Simulation summary

reaction Ru(chd)(CO)3* → Ru(chd)(CO)2* + CO* on Ru/Si-terminated CsCl-type RuSi(110) precovered with 12.9 Si per nm², 1.7 nm² cell, chd: 1,3-cyclohexadiene by RPBE//rev-vdW-DF2 → transition-state energy relative to the gas-phase reactant 2.04 eV
rutile TiO₂ with 2 Al_Ti and 1 V_O per 16-f.u. cell, lowest arrangement found, (101) film strained 50% of the way to the lattice of MoO2, space group P1, the ideal rutile cell's axes, single domain at 0 K and fixed strain by DFT-LDA (remark: the same calculation in r2SCAN+rVV10 missed its lab check; the rutile cell can't hold a distortion that may lower it; for one orientation of the dopants; seems to include a switch that may be irreversible; the cell is polar, so this may be a frozen ferroelectric's response; r2SCAN+rVV10 missed a lab check of how strain shifts anatase's soft mode; undoped rutile TiO2 comes out much too soft) → out-of-plane ΔP at 1 MV/cm (softer polarity) 26.22 μC/cm², energy stored per unit volume at a through-thickness field of 1 MV/cm of the softer polarity 4.95 J/cm³
isolated neutral Be–Ca diatomic system, lowest-energy state found, separate α and β spatial orbitals by scalar-relativistic LDA (remark: unlike r2SCAN's) → twice the total spin projection (2S_z) at 0.125 Å 2, twice the total spin projection (2S_z) at 0.25 Å 0.00, twice the total spin projection (2S_z) at 0.3 Å 0.00, twice the total spin projection (2S_z) at 0.45 Å 0.00, twice the total spin projection (2S_z) at 2.6 Å 0.00
an isolated pair of neutral As and Se atoms, lowest electronic state found, relative to the separate atoms by scalar-relativistic r²SCAN (remark: not checked against measurements) → E_int at R = 1.2 Å 51.21 eV, E_int at R = 1.3 Å 32.13 eV, E_int at R = 1.4 Å 19.25 eV, E_int at R = 1.5 Å 10.59 eV, E_int at R = 1.6 Å 4.848 eV, E_int at R = 1.8 Å -1.182 eV